Simulation summary

surface reaction Rh(CH$_{2}$CHCH$_{2}$)(CH$_{2}$CCH$_{2}$)(a) → Rh(CH$_{2}$CHCH$_{2}$)(a) + CH$_{2}$CCH$_{2}$(a) on Si-terminated MnP-structured RhSi(011) (axes b < a < c) by rev-vdW-DF2 => r(Rh···C) of the scissile bond in the transition structure 3.45 Å, rigid-slab imaginary frequency at the first-order saddle point, given as a positive number 147 1/cm, net adsorbate charge at the transition state from Bader analysis -1.79 e, zero-point energy correction to the forward activation energy -0.05 eV
reaction Rh(cod)(Cp)* + H* → Rh(cod)* + CpH* on Rh(211), cod: 1,5-cyclooctadiene by rev-vdW-DF2 (remark: the saddle is only one stage's, and another may be higher; a lower path, on which other bonds change too, may exist; DFT didn't follow the whole path) => r(Rh···C) of the scissile bond in the transition structure 2.93 Å, C–H distance in the transition state, forming bond 1.15 Å, rigid-slab imaginary frequency at the first-order saddle point, given as a positive number 44 1/cm, net adsorbate charge at the transition state from Bader analysis -0.12 e, zero-point energy correction to the forward activation energy 0.10 eV
reaction Rh(CH$_{2}$CHCH$_{2}$)* → Rh* + CH$_{2}$CHCH$_{2}$* on Al/Rh-terminated RhAl(110) by rev-vdW-DF2 (remark: DFT didn't follow the whole path) => r(Rh···C) of the scissile bond in the transition structure 3.11 Å, rigid-slab imaginary frequency at the first-order saddle point, given as a positive number 52 1/cm, net adsorbate charge at the transition state from Bader analysis -1.35 e, zero-point energy correction to the forward activation energy -0.08 eV